formula, symmetry, functional, shear strain at the peak stress [%], ideal shear strength of the (001) planes along a [GPa]
Ce3Ta2N6, I4/mmm, DFT-r2SCAN, 20, 10.61